r2SCAN on HSE06 geometries predicts that Hf on Al's site next to a vacancy of N in wurtzite AlN in P63mc (charge +1, spin 1/2, about Cs symmetry, nucleus: N with 4 Al at 1.86 to 1.91 Å, 4.23 Å from the atom with the most spin, mean of 2 alike) (remark: in a test radical the isotropic part was over 25% off the all-electron value) has an isotropic ¹⁴N hfcc of 2.40 MHz and an axial part b of the ¹⁴N hyperfine interaction (A∥ = a<sub>iso</sub> + 2b) of 0.50 MHz.